First-principles data

| compound | symmetry | case | method | remark | result |
|---|---|---|---|---|---|
| orthorhombic KMg₃ZnAsO₃ | Amm2, No. 38 | S_As defect, substituted fraction x = 1/4 | DFT-PBE | doubtful | net spin magnetisation per cell 0.112 Bohr magnetons; max. atomic spin moment m_s 0.003 Bohr magnetons |
| tetragonal Zn₂SeS | P-4m2, No. 115 | - | Stillinger-Weber (force field) | - | volume 21 Å³/atom |